Calculated properties

Formula, System, Method, Remark, Base-10 logarithm of the desorption rate constant in s⁻¹ at 200 °C, Base-10 logarithm of the desorption rate constant in s⁻¹ at 300 °C, Base-10 logarithm of the desorption rate constant in s⁻¹ at 400 °C
CH3OH adsorbed on Rh(100), -, detailed balance with unit sticking on rev-vdW-DF2, this method missed its lab check on binding energies, 9.3, 10.3, 11.0
Al(N(CH3)2)2Cl adsorbed on Al/Cu-terminated η2-CuAl(001) (axes b < c < a), -, detailed balance with unit sticking on rev-vdW-DF2, this method missed its lab check on binding energies, -13.3, -7.5, -3.5
Al(C2H5)F2 adsorbed on Al-terminated D023-ZrAl3(110), -, detailed balance with unit sticking on optB88-vdW//rev-vdW-DF2, the same calculation in rev-vdW-DF2 missed its lab check on binding energies, -3.8, 0.0, 2.6
Al(CH3CH(CH2)CH3)2(Me-amd) adsorbed on Al-terminated Ni2Al3(10-11), "Me-amd: N,N'-dimethylacetamidinate", detailed balance with unit sticking on rev-vdW-DF2, this method missed its lab check on binding energies, -2.7, 1.6, 4.6
EtCpH adsorbed on Al-terminated NiAl(100), EtCpH: 1-ethylcyclopentadiene, detailed balance with unit sticking on r2SCAN+rVV10//rev-vdW-DF2, the same calculation in rev-vdW-DF2 missed its lab check on binding energies, -10.6, -5.3, -1.7
CH2CCHNH2* on Al/Cu-terminated θ-CuAl2(101), -, detailed balance with unit sticking on optB88-vdW//rev-vdW-DF2, the same calculation in rev-vdW-DF2 missed its lab check on binding energies, -3.5, 0.4, 3.2
AlH2F(ads) on RuAl(110) with Al/Ru termination, -, detailed balance with unit sticking on optB88-vdW//rev-vdW-DF2, the same calculation in rev-vdW-DF2 missed its lab check on binding energies, -21.4, -14.9, -10.3